DFT results

1. Hf2Pt2GaSb [I-42d]: r2SCAN meta-GGA static k value 19.3